Calculated properties

r2SCAN-D4/SMD//B3LYP-D4 gives the Ge-Si bond-breaking step in wet etching of SiGe (modeled by the Ge(SiH3)(OH)2-SiH3 cluster) by liquid water (alternative direct route with no adduct rather than the lowest route found, in neat water with 4 additional explicit waters) (remark: this method missed its lab check; ωB97M-V's barriers for Ge and SiGe are far above those from measured etch rates) a Gibbs energy of activation at 25 °C taken as the largest increase from the reactants or any preceding minimum of 140.1 kJ mol⁻¹.
LC-ωPBE-D3(BJ)/SMD//B3LYP-D4 gives aqueous OH⁻-induced cleavage of Si-C in the low-k film cluster SiF3-CH=CH2 (as made or after a plasma) (1 M etchant, 3 more waters treated explicitly, associative channel) (remark: this method missed its lab check) a Gibbs energy of activation at 25 °C taken as the largest increase from the reactants or any preceding minimum of 130.0 kJ mol⁻¹ and a log10 of the Eyring rate constant per bond (s⁻¹) at 25 °C and 1 M etchant of -10.0.
r2SCAN-D4/SMD//B3LYP-D4 gives the aqueous cleavage of the Hf-O bond of Hf(OH)F2-OHf(OH)3 (a cluster model of HfO2) by H2O2 (keeping its O-O bond) (3 further explicit waters, etchant at 1 mol/L, a path on which the metal first binds the new group) (remark: this method missed its lab check; the metal has fewer neighbors than in many solids, so may react far more easily than its film; the metal may hold too few waters; ωB97M-V's barriers on metals are below measured ones; forms with a further bridge, which can be much lower, were left out) a Gibbs energy of activation at 25 °C taken as the largest increase from the reactants or any preceding minimum of 62.6 kJ mol⁻¹ and a log10 of the Eyring rate constant per bond (s⁻¹) at 25 °C and 1 M etchant of 1.8.
r2SCAN-D4/SMD//B3LYP-D4 predicts that the aqueous-phase reaction of H2O with Ge(GeH3)(OH)2-GeH3 (Ge cluster model) that breaks the Ge-Ge bond (1 further explicit water, in pure water, an alternative to the lowest path found, direct path with no adduct) (remark: this method missed its lab check; ωB97M-V's barriers for Ge and SiGe are far above those from measured etch rates) has a Gibbs energy of activation at 25 °C taken as the largest increase from the reactants or any preceding minimum of 151.2 kJ mol⁻¹.
ωB97M-V/C-PCM//B3LYP-D4 predicts that SiH3-OH + OH⁻ in water (Si-O bond cleavage) (1 M etchant, 3 more waters treated explicitly, associative channel) (remark: this method missed its lab check) has a Gibbs energy of activation at 25 °C taken as the largest increase from the reactants or any preceding minimum of 51.8 kJ mol⁻¹ and a log10 of the Eyring rate constant per bond (s⁻¹) at 25 °C and 1 M etchant of 3.7.
ωB97M-V/SMD//B3LYP-D4 predicts that the aqueous cleavage of the Si-N bond of Si(CH3)3-NHSiH3 (a cluster model of SiCN) by HF with H3PO4 (3 further explicit waters, etchant at 1 mol/L, its parts already together, direct path with no adduct) (remark: this method missed its lab check; a lower path may exist; ωB97M-V's Si-N barriers are far below those from measured etch rates) has a Gibbs energy of activation at 25 °C taken as the largest increase from the reactants or any preceding minimum of 34.0 kJ mol⁻¹ and a log10 of the Eyring rate constant per bond (s⁻¹) at 25 °C and 1 M preassociated etchant of 6.8.
ωB97M-V/SMD//B3LYP-D4 predicts that the aqueous cleavage of the Si-Cl bond of Si(SiH3)3-Cl (a cluster model of silicon after a halogen's etch) by HF (4 further explicit waters, etchant at 1 mol/L, associative path) (remark: this method missed its lab check) has a Gibbs energy of activation at 25 °C taken as the largest increase from the reactants or any preceding minimum of 34.2 kJ mol⁻¹, a log10 of the Eyring rate constant per bond (s⁻¹) at 25 °C and 1 M etchant of 6.8 and a log10 of the bimolecular Eyring rate constant per bond (L mol⁻¹ s⁻¹, 25 °C, dilute limit) of 6.8.
DLPNO-CCSD(T)/CBS//B3LYP-D4 plus ωB97M-V/SMD solvation predicts that the aqueous cleavage of the Si-O bond of Si(CH3)F2-OSiH3 (a cluster model of a low-k organosilicate) by OH⁻ (3 further explicit waters, etchant at 1 mol/L, associative path) (remark: this method missed its lab check) has a Gibbs energy of activation at 25 °C taken as the largest increase from the reactants or any preceding minimum of 49.9 kJ mol⁻¹ and a log10 of the Eyring rate constant per bond (s⁻¹) at 25 °C and 1 M etchant of 4.0.
DLPNO-CCSD(T)/CBS//B3LYP-D4 plus ωB97M-V/SMD solvation gives the HF-aided breaking of the Si-Br bond of SiH3-Br by H2O under aqueous conditions (1 M etchant, 3 more waters treated explicitly, associative channel) (remark: this method missed its lab check; another of the molecules may react from a side branch more easily; another path, with a much lower barrier, may be taken instead; rough, as its top isn't a saddle) a Gibbs energy of activation at 25 °C taken as the largest increase from the reactants or any preceding minimum of 31.8 kJ mol⁻¹ and a log10 of the Eyring rate constant per bond (s⁻¹) at 25 °C and 1 M etchant of 7.2.
PBE0-D3(BJ)/SMD//B3LYP-D4 predicts that the rupture of the Si–N linkage upon H2PO4⁻ attack on Si(NH2)(OH)2–NH2 (a molecular model of silicon nitride) in aqueous media (1 M etchant, 3 more waters treated explicitly, associative channel) (remark: this method missed its lab check; ωB97M-V's Si-N barriers are far below those from measured etch rates) has a Gibbs energy of activation at 25 °C taken as the largest increase from the reactants or any preceding minimum of 27.4 kJ mol⁻¹ and a log10 of the Eyring rate constant per bond (s⁻¹) at 25 °C and 1 M etchant of 8.0.
ωB97M-V/SMD//B3LYP-D4 gives Al-P bond breaking by HCl(aq) in AlP modeled as an AlCl2(H2O)-PH2 cluster (with 3 extra waters treated explicitly, 1 mol L⁻¹ preassembled etchant, metal first coordinates the incoming group) (remark: this method missed its lab check; the metal has fewer neighbors than in many solids, so may react far more easily than its film; the metal may hold too few waters; ωB97M-V's barriers on metals are below measured ones) a Gibbs energy of activation at 25 °C taken as the largest increase from the reactants or any preceding minimum of 52.4 kJ mol⁻¹ and a log10 of the Eyring rate constant per bond (s⁻¹) at 25 °C and 1 M preassociated etchant of 3.6.
PBE0-D3(BJ)/SMD//B3LYP-D4 predicts that the aqueous oxidation of the Ge-H bond of Ge(SiH3)2(OH)-H (a cluster model of SiGe) by H2O2 (3 further explicit waters, etchant at 1 mol/L, multistep oxidation) (remark: this method missed its lab check; ωB97M-V's barriers for Ge and SiGe are far above those from measured etch rates) has a Gibbs energy of activation at 25 °C taken as the largest increase from the reactants or any preceding minimum of 142.4 kJ mol⁻¹ and a log10 of the Eyring rate constant per bond (s⁻¹) at 25 °C and 1 M etchant of -12.2.